Task: estimate the r2SCAN+rVV10 result for the reaction Co(CO)2* + H2 → Co(CO)(H2)* + CO on TiN(111), with a full layer of O in the places of the next N, and H on one O in three, carrying the product of O-H* + CoCp(CO)2 → O-Co(CO)2* + CpH (lateral cell area: 0.93 nm²) (remark: the precursor's own reaction is doubtful).
Answer: length of the new Co-H bond in the product 1.52 Å